r2SCAN gives the complex formed by S at the O position and Zr at the Si position in quartz (silica) (P3221) (charge 0) (remark: such values missed their lab check) an O 1s XPS binding energy shift from the pristine host (initial-state approximation, one atom 3.6 Å away from the defect center) of -0.03 eV, an O 1s binding energy shift from the defect-free crystal in the initial-state approximation, for one atom 3.8 Å from the defect centre (lower value of 2 site types at this distance) of -0.16 eV, an O 1s BE shift vs. defect-free bulk in the initial-state approximation (single atom 3.8 Å from the defect centre, higher-valued of 2 environments at this distance) of -0.06 eV, a Si 2p XPS binding energy shift from the pristine host (initial-state approximation, one atom 3.8 Å away from the defect center) of -0.01 eV, a Si 2p XPS binding energy shift from the pristine host (initial-state approximation, one atom 3.9 Å away from the defect center) of -0.15 eV and an O 1s XPS binding energy shift from the pristine host (initial-state approximation, one atom 3.9 Å away from the defect center) of -0.17 eV.
r2SCAN predicts that Mg on Hf's site next to Si on Hf's site in monoclinic HfO2 (P21/c) (charge -2) (remark: such values missed their lab check) has an O 1s XPS binding energy shift from the pristine host (initial-state approximation, one atom 1.0 Å away from the defect center) of -0.38 eV, an O 1s XPS binding energy shift from the pristine host (initial-state approximation, one atom 1.7 Å away from the defect center) of -0.49 eV, an O 1s binding energy shift from the defect-free crystal in the initial-state approximation, for one atom 2.5 Å from the defect centre (lower value of 2 site types at this distance) of -0.80 eV, an O 1s BE shift vs. defect-free bulk in the initial-state approximation (single atom 2.5 Å from the defect centre, higher-valued of 2 environments at this distance) of 0.21 eV, an O 1s XPS binding energy shift from the pristine host (initial-state approximation, one atom 2.7 Å away from the defect center) of -0.98 eV and an O 1s XPS binding energy shift from the pristine host (initial-state approximation, one atom 2.8 Å away from the defect center) of -0.85 eV.
r2SCAN gives C at the O position in alpha-aluminum oxide (charge -2) (remark: such values missed their lab check) an O 1s XPS binding energy shift from the pristine host (initial-state approximation, one atom 3.4 Å away from the defect center) of -1.88 eV and an O 1s XPS binding energy shift from the pristine host (initial-state approximation, one atom 3.5 Å away from the defect center) of -1.86 eV.
r2SCAN predicts that vanadium at the Zr position in baddeleyite (zirconium dioxide) (charge +1) (remark: such values missed their lab check) has an O 1s XPS binding energy shift from the pristine host (initial-state approximation, one atom 2.8 Å away from the defect center) of -0.38 eV, an O 1s binding energy shift from the defect-free crystal in the initial-state approximation, for one atom 3.6 Å from the defect centre (lower value of 2 site types at this distance) of 0.12 eV, an O 1s BE shift vs. defect-free bulk in the initial-state approximation (single atom 3.6 Å from the defect centre, higher-valued of 2 environments at this distance) of 0.20 eV and an O 1s XPS binding energy shift from the pristine host (initial-state approximation, one atom 4.2 Å away from the defect center) of 0.34 eV.